First-principles data

L12 NbRh<sub>3</sub>, (110) biaxial strain, ε = +3% by PBEsol -> lowest zone-center optical phonon frequency (negative if imaginary) 107.8 cm^-1
ordered Sn<sub>0.125</sub>Ge<sub>0.625</sub>Si<sub>0.25</sub> (Cmm2) by GFN1-xTB (tight binding) -> lowest zone-center optical phonon frequency (negative if imaginary) 48.28 cm^-1